First-principles data

Q: What does r2SCAN+D3(BJ) give for HfSn3S8 (space group P3m1, no. 156)?
A: The mass density is 4.790 g/cm³, the avg. NN distance rNN is 2.559 angstrom, the a-axis lattice constant is 3.648 angstrom, the lattice parameter c is 23.79 angstrom and the average distance from the Hf site to its 6 nearest neighbors is 2.540 angstrom.